Calculated properties

According to HSE06@PBE, the Li$_2$O(111) surface (space group Fm$\bar{3}$m, #225) (t$_{film}$ = 7.9 Å) has an electron affinity of 0.9 eV.
Measurements on Y2O3 (Ia-3) find an electron affinity of 1.84 eV. According to DFT (LDA), the (11-20) surface of A-type Y2O3 (space group P-3m1) (5.5 Å film) has an electron affinity of 1.9 eV.